Ir(CH2CHCHCH2)Cp adsorbed on Ir(211); optB88-vdW//rev-vdW-DF2 (remark: the same calculation in rev-vdW-DF2 missed its lab check on binding energies); harmonic ΔG$_{ads}$ at 200 °C, 10 Pa -2.87 eV; harmonic ΔG$_{ads}$ at 300 °C, 10 Pa -2.57 eV; harmonic ΔG$_{ads}$ at 400 °C, 10 Pa -2.26 eV
SiCl$_{3}$CH$_{3}$ adsorbed on the Si-terminated NbSi$_{2}$(10$\bar{1}$2) surface; r2SCAN+rVV10//rev-vdW-DF2 (remark: the same calculation in rev-vdW-DF2 missed its lab check on binding energies); harmonic ΔG$_{ads}$ at 200 °C, 10 Pa 0.77 eV; harmonic ΔG$_{ads}$ at 300 °C, 10 Pa 1.01 eV; harmonic ΔG$_{ads}$ at 400 °C, 10 Pa 1.25 eV
Zn(C$_{2}$H$_{5}$)(hfac) adsorbed on the Rh(111) surface, hfac: hexafluoroacetylacetonate; optB88-vdW//rev-vdW-DF2 (remark: the same calculation in rev-vdW-DF2 missed its lab check on binding energies); harmonic ΔG$_{ads}$ at 200 °C, 10 Pa -1.16 eV; harmonic ΔG$_{ads}$ at 300 °C, 10 Pa -0.84 eV; harmonic ΔG$_{ads}$ at 400 °C, 10 Pa -0.52 eV
SiHI$_{3}$ adsorbate on the Si termination of TiSi(210) (axis convention b < c < a); r2SCAN+rVV10//rev-vdW-DF2 (remark: the same calculation in rev-vdW-DF2 missed its lab check on binding energies; an adsorbate has partly split; some starts fell apart, so it may be short-lived); harmonic ΔG$_{ads}$ at 200 °C, 10 Pa -0.77 eV; harmonic ΔG$_{ads}$ at 300 °C, 10 Pa -0.51 eV; harmonic ΔG$_{ads}$ at 400 °C, 10 Pa -0.25 eV
surface-bound SiCl$_{3}$CH$_{2}$CHCH$_{2}$ on PtSi (011) in the b < a < c axis setting, Si-terminated; r2SCAN+rVV10//rev-vdW-DF2 (remark: the same calculation in rev-vdW-DF2 missed its lab check on binding energies); harmonic ΔG$_{ads}$ at 200 °C, 10 Pa -0.59 eV; harmonic ΔG$_{ads}$ at 300 °C, 10 Pa -0.28 eV; harmonic ΔG$_{ads}$ at 400 °C, 10 Pa 0.03 eV
MoI$_{3}$ adsorbed on the Mo (110) facet; optB88-vdW//rev-vdW-DF2 (remark: the same calculation in rev-vdW-DF2 missed its lab check on binding energies; a bond is so stretched that an adsorbate may be little more than its pieces; some starts fell apart, so it may be short-lived); harmonic ΔG$_{ads}$ at 200 °C, 10 Pa -5.45 eV; harmonic ΔG$_{ads}$ at 300 °C, 10 Pa -5.15 eV; harmonic ΔG$_{ads}$ at 400 °C, 10 Pa -4.86 eV
Rh(C2H4)2Cp adsorbed on Al/Rh-terminated RhAl(110); optB88-vdW//rev-vdW-DF2 (remark: the same calculation in rev-vdW-DF2 missed its lab check on binding energies); harmonic ΔG$_{ads}$ at 200 °C, 10 Pa 0.49 eV; harmonic ΔG$_{ads}$ at 300 °C, 10 Pa 0.75 eV; harmonic ΔG$_{ads}$ at 400 °C, 10 Pa 1.01 eV
adsorbed HCHO on the Mo–Si-terminated t-MoSi$_{2}$(110) surface (t = tetragonal); optB88-vdW//rev-vdW-DF2 (remark: the same calculation in rev-vdW-DF2 missed its lab check on binding energies); harmonic ΔG$_{ads}$ at 200 °C, 10 Pa -0.56 eV; harmonic ΔG$_{ads}$ at 300 °C, 10 Pa -0.29 eV; harmonic ΔG$_{ads}$ at 400 °C, 10 Pa -0.02 eV